CuGaSSe (Cc); DFT (PBEsol); minimum first-shell coordination distance d_min of S: 2.252 Å; maximum first-shell bond length around sulfur: 2.312 Å